Computed values

According to a photodiode's simulation (drift-diffusion, with HSE06's gap and AMSET on r²SCAN's bands), orthorhombic V2O5 [Pmmn] (wavelength: 248, thickness: 2000, diameter: 80, bias: 5, gap: HSE06, bands: semilocal) has a QE at 248 nm of 100 %.